an O vacancy in the interfacial region between Al2O3 and the As-terminated In0.5Ga0.5As(001) substrate (1.3 Å into the amorphous Al2O3 from interface 2, the lower As-terminated (001) face of In0.5Ga0.5As against Al2O3, at a site bonded to 3 Al) was studied in DFT-HSE06 (remark: one site in one model; shallow levels aren't counted; includes a wider rearrangement of the stack; a lower structure may be missing), where its energetically favoured charge state with E_F at the top of the In0.5Ga0.5As valence band equals 2 e and its most stable defect charge when the Fermi energy is at the bottom of the In0.5Ga0.5As conduction band equals 0.00 e.